We ran PBE+U on Na<sub>2</sub>B<sub>2</sub>MnO<sub>6</sub> (R-3) and found that its net spin moment is 0.3 μB per atom.
We ran DFT (PBEsol) on TaNb5C6 (P-6m2) (on the lattice of TaNb5N6) and found that its average DOS within approximately ±0.4 eV of the Fermi level is 0.698 states/eV per atom.